{"compound": "Al/Ni-terminated NiAl(110) surface with adsorbed Ni(CH3NC(CH3)NCH2)", "method": "rev-vdW-DF2", "remark": "this method missed its lab check", "formation energy relative to Ni(s), CH4(g), NH3(g) and H2(g) [eV]": 4.63}
{"compound": "an O vacancy near the interface of amorphous HfO2 on amorphous InGa3Zn2O8", "system": "5.0 Å into the amorphous InGa3Zn2O8 from interface 2, at a site bonded to 2 Ga + 1 In, Fermi level at the VBM of amorphous InGa3Zn2O8, against O2 molecules", "method": "HISS", "remark": "one site in one model; a nearby site is lower; a lower state of another sort isn't counted; includes a wider rearrangement of the stack; not converged with the cell's size; a lower structure may be missing; not checked against measurements", "ΔHf (q = +2) [eV]": -3.61}